Calculated properties

Calculations on a surface Al atom (bonded to 5 O; 1.5 Å below the adsorbate-free surface's top heavy atom) beside intact adsorbed WF6 on clean α-Al$_{2}$O$_{3}$(0001) surface (coverage 0.73 per nm²) with PBEsol ΔSCF on r2SCAN+rVV10 geometries (remark: its lab check passed, but had no case like this; partly dissociated, with a bond stretched by over 18%; its calibration, in a metal, may not carry over; at best metastable, as a reacted form is lower; a bond of the surface opens) yield a core-level Al 2p3/2 binding energy (from the vacuum level of the adsorbate-free surface, calibrated to one measured line) of 78.72 eV.